Simulation summary

| Compound | Symmetry | Case | Functional | Remark | Result | observed |
|---|---|---|---|---|---|---|
| Zr5NbAu2 | P-4m2 | - | HSE06 | - | frequency of the lowest Γ-point optical mode (negative values denote imaginary frequencies) 92.33 cm-1 | - |
| Sc2O | P6_3mc | - | MACE-MPA-0 (machine-learned potential) | - | frequency of the lowest Γ-point optical mode (negative values denote imaginary frequencies) 68.03 cm-1 | - |
| CdI2-type SiS2 | P-3m1 | +0.5% uniaxial strain along [11-20] | r2SCAN+D3(BJ) | - | frequency of the lowest Γ-point optical mode (negative values denote imaginary frequencies) 240.6 cm-1 | - |
| Zr4AuSnC2 | P-6m2 | - | PBEsol | - | frequency of the lowest Γ-point optical mode (negative values denote imaginary frequencies) 56.38 cm-1; phonon-limited in-plane resistivity ρ_ab at 300 K 32.89 μΩ cm; 300 K lattice-scattering resistivity along c 103.1 μΩ cm; electron-phonon coupling constant λ 0.613; electron mean free path at 300 K 3.967 nm | - |
| ZrLiSi | P-6m2 | - | HISS | - | frequency of the lowest Γ-point optical mode (negative values denote imaginary frequencies) 178.6 cm-1 | - |
| Rh4Sn3Pb5 | P-43m | +2.4% uniaxial strain along [110] | SevenNet-l3i5 (machine-learned potential) | - | frequency of the lowest Γ-point optical mode (negative values denote imaginary frequencies) 28.36 cm-1 | - |
| Pd2In3 | P-3m1 | +1.2% strain applied along the [0001] axis | MACE-MPA-0 (machine-learned potential) | - | frequency of the lowest Γ-point optical mode (negative values denote imaginary frequencies) 78.24 cm-1 | - |
| PS2 | C2 | - | r2SCAN+D3(BJ) | - | frequency of the lowest Γ-point optical mode (negative values denote imaginary frequencies) 37.46 cm-1 | - |
| CoNiGeSi3 | R3m | - | HSE06 | - | frequency of the lowest Γ-point optical mode (negative values denote imaginary frequencies) 101.1 cm-1 | - |
| MnSnF6 | Fm-3m | - | PET-OMat-S (machine-learned potential) | not the ground state | frequency of the lowest Γ-point optical mode (negative values denote imaginary frequencies) -28.87 cm-1 | - |
| Hf4Co | I4/m | at 6 GPa | r2SCAN | - | frequency of the lowest Γ-point optical mode (negative values denote imaginary frequencies) 41.74 cm-1 | - |
| Ni2CuSn | I4/mmm | - | PBEsol | - | frequency of the lowest Γ-point optical mode (negative values denote imaginary frequencies) 149.8 cm-1; phonon-limited in-plane resistivity ρ_ab at 300 K 8.879 μΩ cm; 300 K lattice-scattering resistivity along c 5.676 μΩ cm; electron-phonon coupling constant λ 0.250; electron mean free path at 300 K 12.62 nm | - |
| Cd3ZnSe4 | Amm2 | sheared by +2.4% between the [010] and [100] axes | Stillinger-Weber (force field) | - | frequency of the lowest Γ-point optical mode (negative values denote imaginary frequencies) 73.22 cm-1 | - |
| NiAs-type IrSn | P6_3/mmc | at a pressure of 3 GPa | PET-OMat-S (machine-learned potential) | - | frequency of the lowest Γ-point optical mode (negative values denote imaginary frequencies) 102.6 cm-1 | - |
| Al3Ga2As5 | Imm2 | - | PET-MAD-S 1.6 (machine-learned potential) | - | frequency of the lowest Γ-point optical mode (negative values denote imaginary frequencies) 65.29 cm-1 | - |
| Hf2GaC | P6_3/mmc | - | MACE-MPA-0 (machine-learned potential) | - | frequency of the lowest Γ-point optical mode (negative values denote imaginary frequencies) 50.59 cm-1 | - |
| Na2SrGeCl6 | R3 | in the Ag2SrGeCl6 lattice | PBEsol | - | frequency of the lowest Γ-point optical mode (negative values denote imaginary frequencies) 65.21 cm-1; orientationally averaged electronic relative permittivity ε_r,∞ 3.302; polarization-averaged long-wavelength refractive index 1.817; optical birefringence (extraordinary minus ordinary) 0.004 | - |
| reidite (ZrSiO4) | I41/a | - | PBEsol | - | frequency of the lowest Γ-point optical mode (negative values denote imaginary frequencies) 197.5 cm-1; orientationally averaged electronic relative permittivity ε_r,∞ 4.591; polarization-averaged long-wavelength refractive index 2.143; optical birefringence (extraordinary minus ordinary) -0.012 | ZrSiO4 (zircon, I41/amd): electronic permittivity 3.84 (above 10^12 Hz), refractive index 1.95 (at 589 nm), size of the birefringence 0.055 (single crystal, visible) |
| L10 TaIr | - | +1% strain applied along the [100] axis | PET-OMAD-S (machine-learned potential) | - | frequency of the lowest Γ-point optical mode (negative values denote imaginary frequencies) 128.2 cm-1 | - |
| AsPO2F6 | P-1 | at a pressure of 2 GPa | PET-OMAD-S+D3(BJ) (machine-learned potential) | - | frequency of the lowest Γ-point optical mode (negative values denote imaginary frequencies) 51.85 cm-1 | - |
| Y2NS | R3m | - | HSE06 | - | frequency of the lowest Γ-point optical mode (negative values denote imaginary frequencies) 148.9 cm-1 | - |
| K2PtSb2 | Cmcm | - | HSE06 | - | frequency of the lowest Γ-point optical mode (negative values denote imaginary frequencies) 12.23 cm-1 | - |
| Nb3WO8 | Pm-3m | +0.8% strain applied along the [111] axis | PBEsol | - | frequency of the lowest Γ-point optical mode (negative values denote imaginary frequencies) -174.4 cm-1 | - |
| FrK3Br4 | Cmmm | on the lattice of FrK3Cl4 | r2SCAN | - | frequency of the lowest Γ-point optical mode (negative values denote imaginary frequencies) 22.24 cm-1 | - |